PET-OMat-S (machine-learned potential) predicts that Sn3Si4C3 (space group R3m) has a Voigt–Reuss–Hill shear modulus of 43.68 GPa, a modulus of elasticity (Hill average) of 111.8 GPa, a C11 of 134.0 GPa, a C12 of 41.47 GPa, a C13 of 61.36 GPa and a C33 of 184.3 GPa.